{"compound": "isolated Mo adatom on a 1T-SnS₂ monolayer", "method": "transition-state theory on HSE06//r²SCAN+rVV10 with r²SCAN+rVV10's prefactor", "remark": "the same calculation in r2SCAN+rVV10 missed its lab check on barriers; assumes that the spin changes freely along the path", "jump rate per path along the easiest diffusion direction at 25 °C [s⁻¹]": 3.3e-12, "jump rate per path along the easiest diffusion direction at 100 °C [s⁻¹]": 2.8e-07, "jump rate per path along the easiest diffusion direction at 250 °C [s⁻¹]": 0.12, "jump rate per path along the easiest diffusion direction at 400 °C [s⁻¹]": 150}
{"compound": "pristine p(2×2)-reconstructed Ge(100) with buckled dimers", "system": "surface Ge atom (bonded to 3 Ge, and to Ga of the adsorbate; 0.2 Å below the adsorbate-free surface's top heavy atom) beside intact adsorbed GaMe3, coverage 0.78 per nm²", "method": "r²SCAN ΔSCF on r²SCAN+rVV10 geometries", "remark": "its lab check passed, but had no case like this; a 3p hole stands in for the 3d one; at best metastable, as a reacted form is lower", "Ge 3d5/2 core-level binding energy (CLBE, from the surface's pre-adsorption vacuum level, aligned to one measured peak) [eV]": 33.33, "Ge 3d5/2 BE shift from the substrate signal [eV]": -0.47, "initial-state term of ΔE_B(Ge 3d5/2) relative to the substrate line [eV]": -0.48, "final-state contribution to the Ge 3d5/2 core-level shift relative to the substrate peak [eV]": 0.01}
{"compound": "a bilayer of GaSe-type GaInS2 (S-Ga-In-S from the bottom) on PtSe2 in AbC AccA stacking", "system": "sites lettered from the bottom, anions in capitals, strained to a common lattice", "method": "rev-vdW-DF2", "remark": "not checked against measurements", "potential step ΔV (upper minus lower vacuum) [mV]": -210.6, "ω_shear (rigid layers) [cm-1]": 16.2, "interlayer breathing frequency ω_LB in the rigid-layer model [cm-1]": 25.5}
{"compound": "Rh(acac)(CO)₂* → Rh(acac)(CO)* + CO* (acac = acetylacetonate) on Rh(211) with a preadsorbed NH layer of 7.9 per nm²", "system": "1.78 nm² cell, acac: acetylacetonate", "method": "rev-vdW-DF2", "remark": "this method missed its lab check on clean surfaces' barriers; the barrier may be too high, as the path starts above the reactants' lowest state; the layer rearranges into a higher form than its reference, and a lower one may exist", "E_a from the adsorbed reactant [eV]": 0.41, "apparent activation energy relative to the gas-phase reactant [eV]": -1.43}
{"compound": "NiCl₂ surface species on a Ni₂Al₃(101̄1) slab with aluminum termination", "method": "RPBE//rev-vdW-DF2", "remark": "the same calculation in rev-vdW-DF2 missed its lab check on binding energies", "adsorption free energy in the harmonic approximation at 200 °C and 10 Pa [eV]": -3.28, "adsorption free energy in the harmonic approximation at 300 °C and 10 Pa [eV]": -3.02, "adsorption free energy in the harmonic approximation at 400 °C and 10 Pa [eV]": -2.76}
{"compound": "4H-SiC", "space_group": "P63mc", "system": "O on C's site next to S on C's site, 4H polytype, charge +1, spin 1/2, on the hexagonal site of C and the hexagonal site of C, about C1 symmetry, nucleus: O with 3 Si at 1.77 to 1.87 Å, part of the defect, 1.81 Å from the atom with the most spin", "method": "DD-PBE0 on HSE06 geometries", "remark": "probably depends on the cell's size; sensitive to the k-mesh", "isotropic hyperfine parameter a for ¹⁷O [MHz]": -92.6, "anisotropic part b of the ¹⁷O hyperfine interaction (A∥ = a_iso + 2b) [MHz]": -1.47, "¹⁷O quadrupole coupling constant [MHz]": 6.52, "atomic spin population (Voronoi partitioning) [electrons]": 0.025}
{"compound": "monoclinic HfO₂", "system": "pair made of a zirconium dopant on a hafnium site and the hydrogen interstitial (Zr_Hf–Hᵢ), charge 0, spin 1/2, about C1 symmetry, nucleus: Zr with 7 O at 2.14 to 2.25 Å and 1 H at 2.34 Å, part of the defect and with the most spin", "method": "HSE06 hybrid DFT", "remark": "hardly checked against measurements for such a metal; this charge is never the stable one; the orbital term is left out, and may be large; the isotropic part lacks core polarization", "⁹¹Zr dipolar hyperfine term T (A∥ = a_iso + 2T) [MHz]": -14.5}
{"compound": "O vacancy with 2 added F atoms near the amorphous HfO₂/amorphous InGaZnO₄ interface", "system": "5.7 Å into the amorphous HfO2 from interface 1", "method": "r2SCAN meta-GGA", "remark": "one site in one model; shallow levels aren't counted; includes a wider rearrangement of the stack", "q(E_F = E_VBM), a-InGaZnO₄ [e]": 2, "stable charge state at the CBM of amorphous InGaZnO₄ [e]": 0.00}
{"compound": "restructured clean m-ZrO₂(001) after substituting 2 F for each of 5.6 O atoms per nm²", "system": "removal of one surface atom as ZrF4(g), 1.07 nm² cell", "method": "rev-vdW-DF2//r²SCAN+rVV10", "remark": "not checked against measurements; an upper bound", "lowest-energy removal cost among the sites examined, any ligands taken off the surface [eV]": 3.83}
{"compound": "non-crystalline InGaZnO₄", "system": "In atom (with a share of the trapped electrons; neighbours O at 2.07, 2.22 and 2.28 Å; nearest metal Zn at 3.05 Å; 2.08 Å from the defect) at an O vacancy holding one H (charge -1; as H on metal; the missing O was bonded to 3 In and 1 Zn; nearest metals In at 2.1 Å, In at 2.1 Å, In at 2.4 Å, Zn at 2.4 Å and Zn at 3.0 Å)", "method": "LAK on r²SCAN geometries", "remark": "such values missed their lab check, which had only other elements; a learned potential made the glass; it may ionize in a larger cell; metals trap two of the electrons, and in HSE06 such forms are almost never as stable as charge +1", "C_Q(¹¹⁵In) [MHz]": -369, "quadrupolar asymmetry": 0.35}
{"compound": "gaseous Al(C5Me5)", "system": "name: (pentamethylcyclopentadienyl)aluminium", "method": "G0W0@ωB97X-D3(BJ)//ωB97X-D3(BJ)", "remark": "not checked against measurements", "negative of the energy of occupied level 2 relative to vacuum, counted from the highest, degenerate levels grouped [eV]": 8.3, "negative of the energy of occupied level 3 relative to vacuum, counted from the highest, degenerate levels grouped [eV]": 11.8, "negative of the energy of occupied level 4 relative to vacuum, counted from the highest, degenerate levels grouped [eV]": 12.7, "negative of the energy of occupied level 5 relative to vacuum, counted from the highest, degenerate levels grouped [eV]": 12.7, "negative of the energy of occupied level 6 relative to vacuum, counted from the highest, degenerate levels grouped [eV]": 13.4, "negative of the energy of occupied level 7 relative to vacuum, counted from the highest, degenerate levels grouped [eV]": 14.0}
{"compound": "α-cristobalite SiO₂(101) with 4.9 single Si-OH groups per nm²", "system": "reaction O-Ni(C5H5)* + H2O → O-Ni(OH)* + CpH (co-reactant's ligand exchange; following O-H* + NiCp2 → O-Ni(C5H5)* + CpH; the grafted Ni is bonded to one O of the surface), 1.63 nm² cell", "method": "transition-state theory on HSE06-D3(BJ)//r²SCAN+rVV10", "remark": "r2SCAN+rVV10 missed its lab check on barriers; a higher saddle may lie on the way; the products lie above the transition state", "log10 of the reaction rate per free site in s⁻¹ from the gas at 1 Torr and 100 °C": -4.5, "log10 of the reaction rate per free site in s⁻¹ from the gas at 1 Torr and 200 °C": -3.2, "log10 of the reaction rate per free site in s⁻¹ from the gas at 1 Torr and 300 °C": -2.3, "log10 of the reaction rate per free site in s⁻¹ from the gas at 1 Torr and 400 °C": -1.7, "log k (base 10, s⁻¹) referenced to the adsorbed state, T = 100 °C": -2.9, "log k (base 10, s⁻¹) referenced to the adsorbed state, T = 200 °C": 0.4}
{"compound": "h-BN", "system": "pair made of a boron-on-nitrogen antisite defect and a boron-on-nitrogen antisite defect (B_N–B_N), at the measured lattice, charge +1, spin 1/2, about Cs symmetry, nucleus: B with 2 N at 1.41 to 1.42 Å and 1 B at 1.62 Å, 1.62 Å from the atom with the most spin, mean of 2 alike", "method": "HSE06 hybrid DFT", "remark": "in a test radical the isotropic part was over 25% off the all-electron value", "a_iso(¹¹B) [MHz]": -11.7, "dipolar hyperfine coupling T of ¹¹B (A∥ = a_iso + 2T) [MHz]": -0.95}
{"compound": "AlHI₂ adsorbed on Al-terminated D023-ZrAl₃(110)", "method": "rev-vdW-DF2", "remark": "this method missed its lab check on binding energies", "adsorption free energy in the harmonic approximation at 200 °C and 10 Pa [eV]": -1.20, "adsorption free energy in the harmonic approximation at 300 °C and 10 Pa [eV]": -0.93, "adsorption free energy in the harmonic approximation at 400 °C and 10 Pa [eV]": -0.66}
{"compound": "wurtzite GaN", "system": "pair made of a manganese dopant on a gallium site and a silicon dopant on a gallium site (Mn_Ga–Si_Ga), charge +1, spin 2, about Cs symmetry", "method": "HSE06 hybrid DFT", "sum of Ga atomic spin populations [electrons]": 0.09, "sum of Mn atomic spin populations [electrons]": 3.84, "sum of N atomic spin populations [electrons]": 0.06, "sum of Si atomic spin populations [electrons]": 0.01}
{"compound": "amorphous InZnO_x (In/Zn = 1/5)", "system": "Zn atom (with a share of the trapped electrons; neighbours O at 2.05, 2.08 and 2.34 Å; H at 2.16 Å; nearest metal Zn at 2.52 Å; 1.7 Å from the defect) at an O vacancy holding one H (charge -1; as H on metal; the missing O was bonded to 1 In and 3 Zn; nearest metals Zn at 1.7 Å, Zn at 1.9 Å, In at 2.1 Å, Zn at 2.6 Å and Zn at 2.9 Å)", "method": "HSE06 ΔSCF on r²SCAN geometries", "remark": "not checked against measurements; a learned potential made the glass; it may ionize in a larger cell; metals trap two of the electrons, and in HSE06 such forms are almost never as stable as charge +1; without the cell's charged background, about 0.2 eV higher per unit of positive charge", "Zn 2p core-level binding energy shift relative to the Zn average in the defect-free film [eV]": -0.32}
{"compound": "inward diffusion of P at the Si-terminated C54-TiSi2(111) surface", "system": "axes a < b < c, 1.5 P atoms/nm², from its most stable site on the surface to that up to 2.15 Å deep", "method": "rev-vdW-DF2 + harmonic transition-state theory", "remark": "not checked against measurements; the clean surface is partly reconstructed; the saddle leads to a state with a displaced host atom", "lg(k/s⁻¹) at 200 °C": -17.6, "lg(k/s⁻¹) at 300 °C": -12.4, "lg(k/s⁻¹) at 400 °C": -8.7}
{"compound": "hydrogen-covered AlN(0001̄)", "system": "reaction AlCH3(g) + H* → AlH(CH3)* (insertion in a surface bond) at a surface N atom, H on three top atoms in four, 1.00 nm² cell", "method": "r²SCAN+rVV10", "remark": "charges from the smooth valence density", "TS Bader charge summed over the atoms from the gas [e]": 0.87, "Σq_Bader over the gas-derived atoms, products adsorbed [e]": 1.55}
{"compound": "Ni atom dissolved interstitially in amorphous TiO₂", "system": "Fermi level at mid-gap", "method": "DD-PBE0 on r²SCAN geometries", "remark": "not checked against measurements; a learned potential made the glass", "stable charge state q [e]": 2}
{"compound": "tungsten carbide (WC)", "space_group": "P6̄m2, hexagonal", "system": "rhodium diffusion by exchange with a vacancy, on C's site, paired with a vacancy of C", "method": "r2SCAN meta-GGA", "q_Bader(Rh) at the transition state [e]": -0.53, "Rh magnetic moment at the saddle point [μB]": 0, "saddle-point relaxation volume [Å^3]": 14.4, "closest Rh-C contact in the saddle-point configuration [angstrom]": 2.09, "closest Rh-W contact in the saddle-point configuration [angstrom]": 2.24}
{"compound": "reaction 9 Cu(P(CH3)3)(acac)(g) + 9 [Al(CH3)2Cl]2(g) → Cu9Al4(s) + 9 Al(acac)Cl2(g) + 5 Al(CH3)3(g) + 9 P(CH3)3(g) + 21 CH3(g)", "system": "acac: acetylacetonate", "method": "ωB97M-V with measured sublimation enthalpies and rev-vdW-DF2's formation energy of the solid", "remark": "this method missed its lab check", "change in enthalpy on reaction, ΔH, at 298 K [eV]": 25.71}
{"compound": "bixbyite In2O3", "space_group": "Ia-3", "system": "Co on In's site, on the In site with 6 O neighbours at a mean 2.18 Å, net spin 1 μB at charge +1 and 2 μB at charge 0, in a metastable form at charge 0", "method": "DD-r²SCAN", "remark": "a lower electronic state was found", "(+1/0) CTL above the VBM [eV]": 1.43, "(+1/0) CTL below the CBM [eV]": 2.09}
{"compound": "amorphous InGaZnO_x (In/Ga/Zn molar ratio 3/2/1)", "system": "O atom (bonded to 1 In and 2 Ga; 3.03 Å from the defect) at an O vacancy (charge +2; the missing O was bonded to 1 In and 2 Ga; nearest metals In at 1.9 Å, Ga at 2.2 Å, Ga at 2.7 Å, Ga at 3.4 Å and Ga at 3.5 Å)", "method": "HSE06 on r²SCAN geometries", "remark": "such values missed their lab check; a learned potential made the glass; includes a lasting rearrangement of the glass", "nuclear quadrupole coupling constant C_Q of ¹⁷O [MHz]": 4.10}
{"compound": "amorphous InGaZnO_x (In/Ga/Zn molar ratio 1/1/2)", "system": "O atom (neighbours In at 2.09 Å (which has 5 O), In at 2.11 Å (6 O), In at 2.18 Å (5 O)), defect-free, quenched sample 7, rearranged to a lower form, 1 eV broadening, energy scale calibrated to ZnO's measured peak", "method": "r²SCAN with a full core hole", "remark": "not checked against measurements; a learned potential made the glass", "O K-edge XAS peak cross-section (1st of 4 peaks) [Mb]": 1.13, "O K-edge absorption cross section at the 2nd of 4 peaks [Mb]": 0.78, "σ_peak (O K-edge XAS, peak 3 of 4) [Mb]": 0.54, "O K-edge XAS peak cross-section (peak 4 of 4) [Mb]": 0.54}
{"compound": "Si–N bond cleavage by aqueous H₂F₃⁻ in the silicon nitride cluster model Si(NH₂)₂(OH)-NH₂", "system": "3 further explicit waters, etchant at 1 mol/L, associative path", "method": "ωB97M-V/SMD//B3LYP-D4", "remark": "this method missed its lab check", "electronic energy of the reactant complex relative to the isolated reactants [kJ/mol]": -73.6, "electronic energy of TS1 (Si–F bond formation) relative to the isolated reactants [kJ/mol]": -53.3, "first-intermediate (adduct) electronic energy relative to the free reactants [kJ/mol]": -124.6, "electronic energy ΔE of intermediate 2 (adduct) referenced to the free reactants [kJ/mol]": -123.6, "electronic energy of the second transition state (Si–N bond breaking) with respect to the isolated reactants [kJ/mol]": -92.0, "product complex (PC) electronic energy relative to infinitely separated reactants [kJ/mol]": -181.8}
{"compound": "Sr₅Ti₄O₁₃:La,Al (RP structure, 2 La_Sr and 2 Al_Ti per 2 f.u.)", "system": "lowest arrangement found, stress-free, space group P-1", "method": "r²SCAN+rVV10", "remark": "not checked against measurements; its symmetry isn't settled", "O character of the VBM": 0.97, "relative contribution of Ti orbitals to the CB edge": 0.95}
{"compound": "wurtzite ZnS alloyed with Cd at 41.7% of the cation sites", "system": "stress-free, one quasi-random Zn28Cd20S48 cell, lowest unconstrained path found for polarization reversal in 48 formula units", "method": "r²SCAN+rVV10", "volume per cation site (TS) [Å^3]": 44.26, "transition-state c/a ratio": 1.644, "computed E_g (at the transition state) [eV]": 2.14}
{"compound": "layered hexagonal (held flat) AlN with Mg on 16.7% of the cation sites and Ti on 16.7% of the cation sites", "system": "clamped to the wurtzite phase's (0001) plane at -2% biaxial strain, one quasi-random Al32Mg8Ti8N48 cell", "method": "r²SCAN+rVV10", "CN_eff(Al)": 3.3, "mean bond distance of Al to its bonded neighbours [angstrom]": 1.796, "CN_eff(Mg)": 3.7, "mean bond distance of Mg to its bonded neighbours [angstrom]": 1.929, "CN_eff(Ti)": 3.7, "mean bond distance of Ti to its bonded neighbours [angstrom]": 1.865}
{"compound": "amorphous InGaO_x (In/Ga = 2/1)", "system": "O atom (bonded to 2 In and 2 Ga; 3.20 Å from the defect) at an O vacancy holding two H (charge 0; as two H on metals; the missing O was bonded to 2 In and 2 Ga; nearest metals In at 1.9 Å, Ga at 2.1 Å, In at 2.1 Å, Ga at 2.9 Å and Ga at 3.4 Å)", "method": "HSE06 on r²SCAN geometries", "remark": "such values missed their lab check; a learned potential made the glass; includes a lasting rearrangement of the glass", "nuclear quadrupole coupling constant C_Q of ¹⁷O [MHz]": -3.04}
{"compound": "Ge₄S₃Se", "space_group": "P1̄, triclinic", "system": "arsenic interstitial (Asᵢ), an ordered alloy", "method": "HSE06 hybrid DFT", "remark": "a lower state may be missing; this method missed its lab check", "(+3/+1) CTL above the VBM [eV]": 0.37, "(+3/+1) CTL below the CBM [eV]": 1.26, "(+1/−1) CTL above the VBM [eV]": 0.38, "(+1/−1) CTL below the CBM [eV]": 1.26}
{"compound": "Ir(111) + 1/4 ML O (fcc hollows, 2×2)", "system": "band of the symmetric Ir-O stretch of OH bonded to two Ir (one mode per cell) at the reacting site after the step RuCp2 → C10H9Ru* + H* (RuCp2 dissociates at a C-H bond of a ring), 1.0 nm² cell", "method": "r²SCAN+rVV10", "remark": "not checked against measurements; the product may have lower forms", "infrared intensity per cell for polarization perpendicular to the surface [km/mol]": 3.4}
{"compound": "InP", "space_group": "F-43m", "system": "S on P's site at the perfect screw dislocation, Burgers vector 1/2⟨110⟩, line along ⟨110⟩, core structure: glide set, reconstructed with a double period, one defect per 16.7 Å of line", "method": "dielectric-dependent r²SCAN hybrid on r²SCAN geometries", "remark": "the same calculation in r2SCAN missed its lab check in Si; the core shifts or is rebuilt, so it depends on the defects' spacing", "segregation energy to the dislocation for charge state +1, sign chosen so that positive means attraction [eV]": 0.43}